Calculated properties

When Sn2PtS5Se in Cm is calculated with HSE06@PBE, the calculated lowest direct bandgap is 1.721 eV. We ran GW (G0W0 from LDA) on ordered Sc₀.₅Al₀.₅N in P4/mmm and found that its calculated lowest direct bandgap is 1.742 eV.